Simulation summary

Br<sub>2</sub>CoPd<sub>5</sub>, atomically thin sheet by GGA-PBE → density of states N(E) averaged over approximately E<sub>F</sub> ± 0.2 eV 1.135 states/eV per atom, spin polarization near the Fermi level -48.32 %, maximum site-projected spin moment 2.293 Bohr magnetons
PtTe2 in P-3m1 by PW91 → density of states N(E) averaged over approximately E<sub>F</sub> ± 0.2 eV 0.418 states/eV per atom
Se<sub>4</sub>TaV in P-6m2, biaxial ε<sub>∥</sub> = -2%, (0001) plane by GGA-PBE → density of states N(E) averaged over approximately E<sub>F</sub> ± 0.2 eV 0.560 states/eV per atom, spin polarization near the Fermi level -9.55 %, maximum site-projected spin moment 1.214 Bohr magnetons
CN<sub>4</sub>Ti<sub>5</sub> in C2/m, sheared by +2.25% between the [001] and [010] axes by LDA → density of states N(E) averaged over approximately E<sub>F</sub> ± 0.2 eV 0.334 states/eV per atom, strain energy E<sub>s</sub> 3.519 meV atom⁻¹, stress in shear 5.473 GPa